Simulation summary

C-doped AlP (F-43m, 3.8×10²⁰ cm⁻³, 1.56% of P sites substituted), periodic array of neutral dopants, at the undoped r2SCAN lattice, no spin-orbit coupling
functional: DFT-r2SCAN
remark: not checked against measurements
Fermi level below the valence band edge: 0.077 eV
Fermi level below the conduction band edge: 2.001 eV

Nb-doped 2H-MoTe<sub>2</sub> (P63/mmc) with 4.17% of Mo sites substituted (5.4×10²⁰ cm⁻³), bulk layered crystal, periodic array of neutral dopants, at the undoped r2SCAN+rVV10 lattice, no spin-orbit coupling
functional: r2SCAN on r2SCAN+rVV10 geometries
remark: not checked against measurements; the sampled k-points may miss some valleys
Fermi level below the valence band edge (undoped host with as many holes in jellium): 0.138 eV

Ca-doped GaAs (F-43m, 6.9×10²⁰ cm⁻³, 3.12% of Ga sites substituted), periodic array of neutral dopants, at the undoped r2SCAN lattice, no spin-orbit coupling
functional: DFT-r2SCAN
remark: not checked against measurements
Fermi level below the valence band edge (undoped host with as many holes in jellium): 0.224 eV

Zn-doped γ-InSe (space group R3m), 3.12% Zn on the In sublattice, 5.3×10²⁰ cm⁻³, bulk layered crystal, periodic array of neutral dopants, site beside 3 Se and 1 In (in its layer's lower half, along z), at the undoped r2SCAN+rVV10 lattice, site symmetry 3m, no spin-orbit coupling
functional: LAK on r2SCAN+rVV10 geometries
remark: not checked against measurements; another form is close in energy, and other methods may prefer it
Fermi level below the valence band edge (undoped host with as many holes in rigid bands): 0.310 eV
density of states at the Fermi level (undoped host with as many holes in rigid bands): 2.9e+21 per eV per cm³

InAlP<sub>2</sub> (P-4m2) with 1.56% of the P sites occupied by C (3.4×10²⁰ cm⁻³), ordered alloy, periodic array of neutral dopants, at the undoped r2SCAN lattice, no spin-orbit coupling
functional: TASK on r2SCAN geometries
remark: not checked against measurements
Fermi level below the valence band edge (undoped host with as many holes in rigid bands): 0.155 eV
density of states at the Fermi level (undoped host with as many holes in rigid bands): 4.1e+21 per eV per cm³

BAs (F-43m) with C on 6.25% of the As sites (2.3×10²¹ cm⁻³), periodic array of neutral dopants, at the undoped r2SCAN lattice, no spin-orbit coupling
functional: LAK on r2SCAN geometries
remark: not checked against measurements
Fermi level below the valence band edge (undoped host with as many holes in rigid bands): 0.590 eV
density of states at the Fermi level (undoped host with as many holes in rigid bands): 6.5e+21 per eV per cm³

F-43m phase of SiGe with Zn-for-Si substitution at 6.25% of the Si positions (doping level 1.5×10²¹ cm⁻³), ordered alloy, periodic array of neutral dopants, at the undoped r2SCAN lattice, no spin-orbit coupling
functional: HSE06 on r2SCAN geometries
remark: not checked against measurements
Fermi level below the valence band edge (undoped host with as many holes in jellium): 0.686 eV

F-43m phase of ZnTe with Cu-for-Zn substitution at 6.25% of the Zn positions (doping level 1.1×10²¹ cm⁻³), periodic array of neutral dopants, at the undoped r2SCAN+rVV10 lattice, no spin-orbit coupling
functional: LAK on r2SCAN geometries
remark: not checked against measurements
Fermi level below the valence band edge: 0.197 eV
Fermi level below the conduction band edge: 2.178 eV

Zn-doped InAlP<sub>2</sub> (P-4m2, 6.25% of In sites substituted, 6.8×10²⁰ cm⁻³), ordered alloy, periodic array of neutral dopants, at the undoped r2SCAN lattice, no spin-orbit coupling
functional: LAK on r2SCAN geometries
remark: not checked against measurements
Fermi level below the valence band edge (undoped host with as many holes in jellium): 0.199 eV

GaAlAs2 (P-4m2) with Cd on 6.25% of the Al sites (6.8×10²⁰ cm⁻³), ordered alloy, periodic array of neutral dopants, at the undoped r2SCAN lattice, no spin-orbit coupling
functional: LAK on r2SCAN geometries
remark: not checked against measurements
Fermi level below the valence band edge (undoped host with as many holes in jellium): 0.185 eV

2H-MoSe2 (P63/mmc) with Sb on 6.25% of the Se sites (2.0×10²¹ cm⁻³), bulk layered crystal, periodic array of neutral dopants, at the undoped r2SCAN+rVV10 lattice, no spin-orbit coupling
functional: r2SCAN on r2SCAN+rVV10 geometries
remark: not checked against measurements
Fermi level below the valence band edge (undoped host with as many holes in rigid bands): 0.466 eV
density of states at the Fermi level (undoped host with as many holes in rigid bands): 1.3e+22 per eV per cm³

Hg-doped InSb (F-43m, 4.5×10²⁰ cm⁻³, 3.12% of In sites substituted), periodic array of neutral dopants, at the undoped r2SCAN+rVV10 lattice, no spin-orbit coupling
functional: TASK on r2SCAN geometries
remark: not checked against measurements
Fermi level below the valence band edge: 0.202 eV
Fermi level below the conduction band edge: 0.541 eV

F-43m phase of GaSb with Si-for-Sb substitution at 6.25% of the Sb positions (doping level 1.1×10²¹ cm⁻³), periodic array of neutral dopants, at the undoped r2SCAN+rVV10 lattice, no spin-orbit coupling
functional: HSE06 on r2SCAN geometries
remark: not checked against measurements
Fermi level below the valence band edge: 0.383 eV
Fermi level below the conduction band edge: 1.190 eV

F-43m phase of BP with C-for-P substitution at 3.12% of the P positions (doping level 1.3×10²¹ cm⁻³), periodic array of neutral dopants, at the undoped r2SCAN lattice, no spin-orbit coupling
functional: DFT-r2SCAN
remark: not checked against measurements
Fermi level below the valence band edge (undoped host with as many holes in rigid bands): 0.357 eV
density of states at the Fermi level (undoped host with as many holes in rigid bands): 5.9e+21 per eV per cm³

Mg-doped InSb (F-43m, 4.5×10²⁰ cm⁻³, 3.12% of In sites substituted), periodic array of neutral dopants, at the undoped r2SCAN+rVV10 lattice, no spin-orbit coupling
functional: HSE06 on r2SCAN geometries
remark: not checked against measurements
Fermi level below the valence band edge (undoped host with as many holes in rigid bands): 0.203 eV
density of states at the Fermi level (undoped host with as many holes in rigid bands): 3.5e+21 per eV per cm³

GaP (F-43m) with Ge on 3.12% of the P sites (7.7×10²⁰ cm⁻³), periodic array of neutral dopants, at the undoped r2SCAN lattice, no spin-orbit coupling
functional: LAK on r2SCAN geometries
remark: not checked against measurements
Fermi level below the valence band edge (undoped host with as many holes in rigid bands): 0.208 eV
density of states at the Fermi level (undoped host with as many holes in rigid bands): 5.7e+21 per eV per cm³

F-43m phase of BP with Ge-for-P substitution at 3.12% of the P positions (doping level 1.3×10²¹ cm⁻³), periodic array of neutral dopants, at the undoped r2SCAN lattice, no spin-orbit coupling
functional: LAK on r2SCAN geometries
remark: not checked against measurements
Fermi level below the valence band edge: 0.328 eV
Fermi level below the conduction band edge: 1.966 eV

Si-doped AlSb (F-43m, 2.7×10²⁰ cm⁻³, 1.56% of Sb sites substituted), periodic array of neutral dopants, at the undoped r2SCAN+rVV10 lattice, no spin-orbit coupling
functional: DFT-r2SCAN
remark: not checked against measurements
Fermi level below the valence band edge: 0.109 eV
Fermi level below the conduction band edge: 1.559 eV

Zn-doped SiGe (F-43m, 3.7×10²⁰ cm⁻³, 1.56% of Si sites substituted), ordered alloy, periodic array of neutral dopants, at the undoped r2SCAN lattice, no spin-orbit coupling
functional: LAK on r2SCAN geometries
remark: not checked against measurements
Fermi level below the valence band edge (undoped host with as many holes in rigid bands): 0.289 eV
density of states at the Fermi level (undoped host with as many holes in rigid bands): 4.1e+21 per eV per cm³

Zn-doped InAlP<sub>2</sub> (P-4m2, 3.12% of Al sites substituted, 3.4×10²⁰ cm⁻³), ordered alloy, periodic array of neutral dopants, at the undoped r2SCAN lattice, no spin-orbit coupling
functional: LAK on r2SCAN geometries
remark: not checked against measurements
Fermi level below the valence band edge: 0.131 eV
Fermi level below the conduction band edge: 2.428 eV

Hg-doped InP (F-43m, 6.1×10²⁰ cm⁻³, 3.12% of In sites substituted), periodic array of neutral dopants, at the undoped r2SCAN+rVV10 lattice, no spin-orbit coupling
functional: LAK on r2SCAN geometries
remark: not checked against measurements
Fermi level below the valence band edge (undoped host with as many holes in jellium): 0.165 eV

Cd-doped γ-InSe (space group R3m), 2% Cd on the In sublattice, 3.4×10²⁰ cm⁻³, bulk layered crystal, periodic array of neutral dopants, site beside 3 Se and 1 In (in its layer's upper half, along z), at the undoped r2SCAN+rVV10 lattice, site symmetry 3m, no spin-orbit coupling
functional: TASK on r2SCAN+rVV10 geometries
remark: not checked against measurements; another form is close in energy, and other methods may prefer it
Fermi level below the valence band edge (undoped host with as many holes in jellium): 0.248 eV

Mn-doped GaAs (F-43m, 6.9×10²⁰ cm⁻³, 3.12% of Ga sites substituted), periodic array of neutral dopants, at the undoped r2SCAN lattice, site symmetry -43m, no spin-orbit coupling
functional: DFT-r2SCAN
remark: not checked against measurements; the Fermi level is uncertain
Fermi level below the valence band edge: 0.130 eV
Fermi level below the conduction band edge: 1.039 eV

N-doped ZnTe (F-43m, 5.6×10²⁰ cm⁻³, 3.12% of Te sites substituted), periodic array of neutral dopants, at the undoped r2SCAN+rVV10 lattice, no spin-orbit coupling
functional: LAK on r2SCAN geometries
remark: not checked against measurements
Fermi level below the valence band edge (undoped host with as many holes in jellium): 0.161 eV